Simulation summary

non-crystalline Al2O3 with 7.2 surface OH groups per square nanometer, acetylacetone (enol) adsorbed, 1.11 nm² cell, gas at 10 Pa by transition-state theory on rev-vdW-DF2//r2SCAN+rVV10 (remark: not checked against measurements; one patch of a glass that a learned potential made; the slab has a lower form) -> log10 of the equilibrium fractional coverage by the intact molecule, ignoring reactions (250 °C) -3.3
gas-phase reaction Si(NMe2)(OMe)3 → Si(NMe2)(OMe)2 + OMe by a collision-limit estimate on r2SCAN-D4//PBE0-D3(BJ) (remark: not checked against measurements) -> log10 of an upper bound on the high-pressure rate constant in s⁻¹ (200 °C) -32.8, log10 of an upper bound on the high-pressure rate constant in s⁻¹ (300 °C) -23.7, log10 of an upper bound on the high-pressure rate constant in s⁻¹ (400 °C) -17.3
bcc Mo Σ5 (310)[001] symmetrical tilt grain boundary with P impurity, one solute atom per 0.78 nm² by RPBE (remark: the same calculation in r2SCAN missed its lab check) -> segregation energy from a substitutional site in bulk Mo (negative if bound) (most stable site) -1.56 eV
the aqueous cleavage of the Ga-O bond of Ga(OH)2(H2O)-OIn(OH)2(H2O) (a cluster model of an oxide of In, Ga, Zn or Sn, such as IGZO or ITO) by F⁻, 3 further explicit waters, etchant at 1 mol/L, a path on which the metal first binds the new group by ωB97M-V/SMD//B3LYP-D4 (remark: this method missed its lab check; the metal has fewer neighbors than in many solids, so may react far more easily than its film; the metal may hold too few waters; ωB97M-V's barriers on metals are below measured ones; forms with a further bridge, which can be much lower, were left out) -> gas-phase electronic part of the Gibbs energy barrier at 25 °C 8.6 kJ/mol, continuum solvation part of the Gibbs energy barrier at 25 °C 15.4 kJ/mol, zero-point part of the Gibbs energy barrier at 25 °C -1.4 kJ/mol, thermal enthalpy part of the Gibbs energy barrier at 25 °C -2.6 kJ/mol, entropic (-TΔS) part of the Gibbs energy barrier at 25 °C 6.0 kJ/mol
WO3 (P21/c, No. 14), W-site Ge, with the pure elements as reservoirs by hybrid DFT (HSE06) (remark: a hybrid suits this metal reservoir poorly; not checked against measurements) -> formation energy with Fermi level in mid gap 5.74 eV, most stable charge with Fermi level in mid gap -2 e, formation energy with Fermi level at valence band top (charge +3) 1.96 eV, formation energy with Fermi level at valence band top (charge +2) 3.13 eV, formation energy with Fermi level at valence band top (charge -2) 8.85 eV
ZrHfO4 (Cmmm, No. 65), interstitial As by r2SCAN with HSE06 band edges (remark: a lower state may be missing; the carriers may be the host's own; a charge may not be stable; the host's gap may be too narrow; the carriers probably lie mostly on the host's atoms) -> transition level above valence band (-4/-5) 4.91 eV, transition level below conduction band (-4/-5) 0.38 eV
amorphous multicomponent oxide with In, Ga and Zn cations in a mole ratio of 5:1:6, In atom (neighbours O at 2.05, 2.11, 2.15, 2.18 and 2.40 Å; nearest metal In at 2.99 Å; 2.79 Å from the defect) at an O vacancy holding two H (charge +1; as two H on metals; the missing O was bonded to 2 In and 1 Ga; nearest metals Ga at 1.7 Å, In at 2.1 Å, Zn at 3.1 Å, In at 3.3 Å and Zn at 3.3 Å) by LAK on r2SCAN geometries (remark: a learned potential made the glass; the structure isn't a minimum in HSE06; the isotropic part lacks core polarization; this form is never the stable one in HSE06) -> isotropic ¹¹⁵In hyperfine coupling -57.1 MHz, principal ¹¹⁵In hyperfine value (smallest in size) -55.0 MHz, principal ¹¹⁵In hyperfine value (middle in size) -56.0 MHz, principal ¹¹⁵In hyperfine value (largest in size) -60.4 MHz
H-passivated Si(110) surface with one H bonded to each top-layer Si, band of the Si-H stretch of SiH bonded to three Si (12 modes per cell), 1.3 nm² cell by r2SCAN+rVV10 -> mean length of the stretching bonds 1.495 Å, Cartesian force constant between the bond's two atoms (along the bond) 15.8 eV/Å²